DFT results

r²SCAN gives Sr2MgTe3 (P-3m1, #164) a hole effective mass (harmonic mean over directions) of 0.366 m_e, a G_VRH of 21.31 GPa, a Young's modulus E in the Hill approximation of 54.11 GPa, a C11 of 62.70 GPa and a C12 of 26.98 GPa.
TASK gives Cd2HgZnSeTe3 (Pmm2) an electron effective mass of 0.11 m_e.
r²SCAN gives pseudowollastonite-type SrSiO3 (-1% biaxial strain in the (010) plane) (remark: doubtful) a hole effective mass (harmonic mean over directions) of 4.535 m_e.
MACE-MPA-0 (machine-learned potential) predicts that BaHfPb2O6 (P4mm, #99) has a cell volume per atom of 15.7 Å³/atom.
PET-OMat-S (machine-learned potential) gives Sr2Pd3ZnGa4 (P-4m2, #115) a formation enthalpy of -0.62 eV per atom.
GAM gives LaMoN3 (P21/m, #11) (+2% biaxial strain in the (001) plane, other dimensions held) an E_strain of 8.990 meV/atom and a mean in-plane stress σ∥ (positive = tensile) of 4.582 GPa.
r2SCAN+D3(BJ) gives C4H8N10O8 (P-1, #2) (remark: doubtful) a hole effective mass (harmonic mean over directions) of 6.764 m_e.
GGA-PBEsol gives Ir2PtAl3 (P4/mmm, #123) a formation enthalpy of -0.91 eV per atom.
MACE-MPA-0 (machine-learned potential) predicts that Ir2PtNi (Cmcm, #63) has a bulk modulus of 304 GPa.
ωB97X predicts that Sr2Sc2O5 (Pbam, #55) (at 6 GPa) has a calculated minimum vertical band gap of 9.489 eV.
PBEsol+D3 predicts that ordered SrAuP0.5As0.5 (P-6m2, #187) (+1.2% uniaxial strain along [11-20]) has a calculated energy band gap of 0.00 eV.
MEAM (force field) predicts that MnNi15 (Pm-3m, #221) (remark: without LO-TO splitting) has an ω_max(Γ) of 317 cm^-1.
optB88-vdW predicts that Sc2SeTe2 (R-3m) has a calculated energy band gap of 0.31 eV.
GFN1-xTB (tight binding) gives TiSi4C5 (R3m, #160) a cell volume per atom of 11.3 Å³/atom.
r2SCAN+D3(BJ) gives C6H6S6 (P21/c, #14) a calculated energy band gap of 2.52 eV.
PET-OMat-S (machine-learned potential) gives Ni8Zn (I4/mmm) (+2% uniaxial strain along [110], other dimensions held) an E_strain of 3.367 meV/atom and a uniaxial normal stress (compression negative) of 4.811 GPa.
DD-r2SCANH gives R-Nb2O5 (C2/m, #12) (-0.75% biaxial strain in the (100) plane) a calculated minimum vertical band gap of 5.229 eV. In experiments on unstrained Nb2O5 (orthorhombic, Pbam), the band gap is 3.5 eV.
TASK gives ordered InAs0.875Sb0.125 (P-4m2, #115) a calculated energy band gap of 0.41 eV.
SevenNet-0 (machine-learned potential) gives BaCuF6 (R-3m, #166) a cell volume per atom of 14.2 Å³/atom.
HSE predicts that La6In2GaGe (F222, #22) has a calculated energy band gap of 0.00 eV.
r2SCAN+D3(BJ) predicts that C6H5FN2 (P-1, #2) (at 6 GPa) has a longest N–neighbour distance in the first coordination sphere of 1.362 Å and a (V − V0)/V0 of -20.77 %.
HSE predicts that Ba4Rh2AuZn (P-6m2, #187) (remark: doubtful: it includes the strain energy of another functional's geometry) has a formation enthalpy of -0.40 eV per atom.
r2SCAN-L gives Ta8Zn (I4/mmm) a N(E) within ~0.2 eV of EF of 0.927 states/eV per atom.
GW (G0W0@PBEsol) predicts that Y2Se3 (P-3m1, #164) (+0.75% shear strain between [1-100] and [0001]) has a calculated energy band gap of 1.96 eV.